Calculations on B on C's site in 3C-SiC in F-43m (3C polytype, charge +1, spin 1, about C3v symmetry, nucleus: C with 4 Si at 1.87 to 1.89 Å, 3.08 Å from the atom with the most spin, mean of 3 alike) with HSE06 (remark: the ground state is unsure) yield an isotropic ¹³C hyperfine coupling a of 1.29 MHz, an axial ¹³C hyperfine coupling b (A∥ = a + 2b) of 1.63 MHz, a net spin on the atom (in its Voronoi cell) of 0.028 electrons, a net s spin on the atom (in its PAW sphere) of 0.001 electrons and a net p spin on the atom (in its PAW sphere) of 0.017 electrons.